DFT results

Within rev-vdW-DF2, the reaction CH3CNCH3* → CH3CNCH2* + H* on Al/Ir-terminated IrAl(110) (remark: a stray imaginary mode, so a lower structure may lie near) is found to have a breaking C-H bond distance at the TS of 1.78 Å, a TS imaginary mode frequency with a frozen slab (absolute value) of 363 1/cm, a Bader charge on the adsorbate in the transition state (net) of -0.52 e and a change in forward activation energy on including zero-point energy of -0.17 eV.
Within r²SCAN+rVV10, the reaction aniline → NHPh* + H* (by N-H scission) on model Ru native oxide: disordered RuO₂ overlayer on Ru(0001), 3.8 OH per nm² (simulation cell cross-section 1.57 nm²) (remark: one patch of a glass that a learned potential made) is found to have a H–O separation at the saddle point for the bond that forms of 1.05 Å, a d_TS(N–H) of the bond cleaved in the reaction of 1.53 Å and a lower limit of the transition-state imaginary frequency of 196 1/cm.
Within PBE0-D3(BJ)//ωB97X-D3(BJ), the gas-phase dissociative ionization e⁻ + HfCl3(OPh) → HfCl3⁺ + OPh + 2 e⁻ (remark: not checked against measurements) is found to have an E_th (thermochemical, 0 K) of 12.23 eV.
the Σ5 (430)/(100)[001] asymmetric tilt grain boundary in fcc Au was studied in r²SCAN + Landauer transport (remark: this method missed its lab check), where its resistance-area product equals 0.279 fΩ m², its 1 − T̄ for electrons incident from the (430) grain (T̄ = mean transmission probability) equals 21.2 %, its 1 − T̄ for electrons incident from the (100) grain (T̄ = mean transmission probability) equals 18.4 % and its G/A (Landauer) equals 0.7084 ×10¹⁵ S/m².
An H atom (neighbours Zn at 1.82 Å (which has 4 O), In at 1.90 Å (5 O); nearest O at 2.40 and 2.43 Å) at interstitial H (charge -1; as H on metal; nearest metals Zn at 1.8 Å, In at 1.9 Å, In at 2.8 Å, Zn at 3.1 Å and Ga at 3.3 Å) in In-Ga-Zn oxide (amorphous, 3:1:2 metal atomic ratio) was studied in LAK on r²SCAN geometries (remark: such values missed their lab check, which had only other elements; a learned potential made the glass; usually not the lowest form at this charge), where its C_Q(²H) equals -0.027 MHz and its quadrupolar asymmetry equals 0.84.
Isopropoxodimethylaluminium adsorbed on a full inhibitor layer of butanethiol (bound by BuSH → C4H9S* + ½ H2; 5.7 per nm²) on Ru(0001) (clean surface) (simulation cell cross-section 1.57 nm²) was studied in transition-state theory on optB88-vdW//r²SCAN+rVV10 (remark: not checked against measurements; with estimated vibrations), where its 150 °C rate constant for desorption as the intact molecule, as log10(k/s⁻¹) equals 12.0.
Within HSE, a-HfO₂/a-SiO₂ interface with a nearby oxygen vacancy (1.2 Å into the amorphous HfO2 from interface 1, total charge 0, reaction: the O vacancy + H2 → 2 H on its cations) (remark: one path at one site in one model; the H2 is bound to the site; may include a change elsewhere in the stack; not checked against measurements) is found to have an IS energy referenced to the separated reactants, neutral site and gas-phase H₂ of 0.60 eV, an apparent activation energy relative to the separated neutral site and gas-phase H₂ of 0.75 eV and a final-state energy on the reaction path, measured from the unreacted neutral site and isolated H₂ of -1.24 eV.
LiTaO₃ (space group #161) (LiNbO₃-type crystal, [21̄1̄0] compressive loading, cell otherwise free to relax) was studied in RPBE (remark: not checked against measurements), where its ideal compressive strength (first maximum of the true stress) equals 19.3 GPa and its engineering compression strain ε_peak corresponding to the peak stress equals 12 %.
acid hydrolysis of the Si–O bond in the SiO₂ cluster model Si(OSiH₃)₃-OH by aqueous H₃O⁺ (3 extra explicit H2O, [etchant] = 1 M, associative pathway) was studied in ωB97M-V/SMD//B3LYP-D4 (remark: this method missed its lab check; probably too high, as the hydronium must stay beside the bond), where its electronic energy change on forming the reactant complex from the isolated reactants equals -34.9 kJ/mol, its ΔE‡_el (separated reactants → TS1, Si-O bond formation) equals 11.4 kJ/mol, its electronic energy change on forming the intermediate adduct from the isolated reactants equals 3.2 kJ/mol, its relative electronic energy of TS2 (Si-O scission, separated reactants as zero) equals 10.7 kJ/mol and its electronic energy change from the isolated reactants to the product complex equals -31.3 kJ/mol.
An O atom (bonded to 1 In, 2 Ga and 1 Zn; 2.69 Å from the defect) at interstitial H (charge -1; as a hydroxyl; nearest metals Ga at 2.5 Å, Ga at 2.6 Å, Zn at 2.6 Å, In at 2.7 Å and Ga at 2.8 Å) in a-InGaZnO₄ cooled at a rate of 270 × 10¹² K/s was studied in r²SCAN (remark: such values missed their lab check; a learned potential made the glass; it may ionize in a larger cell; metals trap two of the electrons, and in HSE06 such forms are almost never as stable as charge +1; includes a lasting rearrangement of the glass), where its ¹⁷O NMR quadrupolar coupling parameter C_Q equals -2.26 MHz and its quadrupolar asymmetry equals 0.29.
Within r²SCAN, O interstitial at the (0001) I2 stacking fault in Zr (space group #194) (remark: not checked against measurements) is found to have a defect–fault interaction energy at the energetically preferred fault site, negative if attractive of -0.042 eV.
Si–Cl bond cleavage by F⁻ in Si(SiH₃)₃–Cl (a cluster model of halogen-etched silicon) in aqueous solution (no further explicit waters, etchant at 1 mol/L, direct path with no adduct) was studied in PBE0-D3(BJ)/SMD//B3LYP-D4 (remark: this method missed its lab check; with so few waters the separated reactants lie too high, so the etchant seems too reactive), where its free energy of the pre-reaction complex with respect to the isolated reactants at 25 °C equals 17.0 kJ/mol and its Gibbs free energy of the product complex relative to the separated reactants at 25 °C equals -96.5 kJ/mol.
Within r²SCAN, the 13 non-hydroxyl O atoms (those within 4 Å of the defect) at interstitial H (charge +1; as a hydroxyl; nearest metals In at 2.4 Å, In at 2.6 Å, In at 2.7 Å, In at 2.7 Å and Ga at 2.9 Å) in a-InGaO (In:Ga = 2:1) (remark: not checked against measurements; a learned potential made the glass; without the cell's charged background, about 0.2 eV higher per unit of positive charge) is found to have a mean O 1s binding energy shift in the initial-state approximation, relative to the same atoms without the defect of 0.15 eV.
Within harmonic transition-state theory on RPBE//rev-vdW-DF2, CHNH₂* → CHNH* + H* on the Si/Ti-terminated C54-TiSi₂(131) surface (lattice parameters a < b < c) is found to have a base-10 logarithm of the forward reaction rate constant in s⁻¹ at 200 °C of 3.2, a base-10 logarithm of the forward reaction rate constant in s⁻¹ at 300 °C of 4.9, a base-10 logarithm of the forward reaction rate constant in s⁻¹ at 400 °C of 6.2 and a log10 of the reverse reaction rate per site in s⁻¹ at unit coverages and 300 °C of 4.2.
A zinc-for-molybdenum substitution in 2H-MoSe₂ (space group #194) (using elemental reference phases for the atomic chemical potentials) was studied in rev-vdW-DF2 with HSE06 band edges (remark: not checked against measurements), where its midgap formation energy equals 4.10 eV and its favored charge state for the Fermi level at the gap center equals -1 e.
one titanium atom on an unsupported, defect-free monolayer of 1H-WSe₂ was studied in r²SCAN+rVV10 (remark: not checked against measurements; a trap on the path costs more to leave; the highest hop lies on one face, not in the crossing; assumes that the spin changes freely), where its activation energy for penetration of the sheet from the site where it lands equals 0.75 eV.